Simulation summary

1. Cl-passivated Si(100)-2×1 (one Cl on every dimer atom) after Cl-to-F exchange at an areal density of 0.8 nm⁻², recoil ejection of SiF from the surface, 1.18 nm² cell, 0 K, one simulation of a 8.288 eV kick along the outward normal to the whole SiF unit, which is anchored by 3 Si-Si bonds and whose Si sits 1.95 Å below the top atom: r2SCAN molecular dynamics sphere-integrated magnetic moment on the SiF fragment after 9.09 fs 0.00 μB, sphere-integrated magnetic moment on the SiF fragment after 19.07 fs 0.00 μB, sphere-integrated magnetic moment on the SiF fragment after 31.17 fs 0.16 μB, sphere-integrated magnetic moment on the SiF fragment after 46.39 fs 0.09 μB, sphere-integrated magnetic moment on the SiF fragment after 64.98 fs 0.08 μB, sphere-integrated magnetic moment on the SiF fragment after 82.83 fs 0.15 μB